adsorbate-free Ru(0001), O atom (in C4H10AlO; bonded to C and Al, and to Ru of the surface) of reacted AlMe2(OiPr) (split into C4H10AlO (on Ru) and CH3 (on Ru)), adsorbate coverage of 0.99 per nm²; RPBE ΔSCF on r2SCAN+rVV10 geometries (remark: its lab check passed, but had no case like this; other products may be lower); core-level O 1s binding energy (from the Fermi level, calibrated to one measured line): 531.12 eV
gas-phase reaction MoCl5Br → MoCl5 + Br; CCSD(T)//PBE0-D3(BJ); bond dissociation enthalpy at 298 K: 56.7 kJ/mol
Ir (space group Fm3̄m, cubic), freestanding 0.68 nm (110) film, slab of 5 atomic layers, ordered F adlayer (9.5 atoms/nm²) on the top surface; RPBE on rescaled r2SCAN geometries (remark: not checked against measurements); adsorption energy per F atom (against ½ F2, negative if bound, without zero-point energy): -2.60 eV
Mo(110): NCCN* → 2 CN*; RPBE//rev-vdW-DF2; activation barrier from the adsorbed reactant: 0.42 eV
CH₃CH₂I on Co(0001); RPBE//rev-vdW-DF2 (remark: the same calculation in rev-vdW-DF2 missed its lab check); adsorption energy (negative if bound): -0.15 eV; formation energy (against CH4(g), HI(g) and H2(g)): 1.32 eV
low-density a-InGaZnO₄ (ρ = 5.53 g/cm³), In atom (neighbours O at 2.06, 2.09, 2.30, 2.35 and 2.38 Å; H at 1.92 Å; nearest metal Zn at 3.14 Å; 1.92 Å from the defect) at an O vacancy holding two H (charge +2; as one H on metal and a hydroxyl; the missing O was bonded to 2 In and 1 Zn; nearest metals In at 2.1 Å, In at 2.1 Å, Zn at 2.6 Å, Zn at 3.6 Å and Zn at 3.6 Å); DFT-r2SCAN (remark: such values missed their lab check, which had only other elements; a learned potential made the glass; the sign means little, as η is near 1); quadrupole coupling C_Q of ¹¹⁵In: 240 MHz; field-gradient asymmetry η: 0.99
monoclinic P21/c HfO₂ with Zr replacing 75% of the cations, the Zr filling neighbouring cation planes one after another, normal to the polar phase's c axis, Zr₂₄Hf₈O₆₄ supercell, cell shape and volume relaxed to zero stress; DFT (LDA); mean static permittivity (at fixed strain): 19.0; lowest principal static permittivity (at fixed strain): 15.5; middle principal static permittivity (at fixed strain): 19.7; highest principal static permittivity (at fixed strain): 21.7
AlSb (space group F-43m), interstitial H; r2SCAN+rVV10 with HSE06 band edges (remark: such peaks were too low in GaN); emission peak if radiative (hole capture at charge 0): 0.82 eV